Calculated properties

Mo5V2 (space group C2/m) / r2SCAN+rVV10+SOC / density of states within about 0.2 eV of the Fermi energy 0.523 states/eV per atom
Ti4Ni3 (space group R-3), Hf substituting for Ti (site 1 of 3), 1 in 16 / DFT-HSE06 / substitution energy 0.83 eV
Mo12Pb3Rh (space group Fm-3) / MACE-MPA-0 (machine-learned potential) / heat of formation 0.30 eV atom⁻¹
Bi2Sb2Se3Te3, neutral antimony on the tellurium site (6-fold site) in a sheet, 20 atoms per supercell / HISS / theoretical largest Eg near the Fermi energy 0.457 eV / theoretical energy gap between occupied and unoccupied states 0.457 eV / net spin magnetization integrated over the cell 1 Bohr magnetons / largest local spin magnetic moment μ_spin 0.245 Bohr magnetons